First-principles data

Q: What does r2SCAN+rVV10 give for CdGe3Te4 in Pm?
A: The formation energy is -0.12 eV per atom.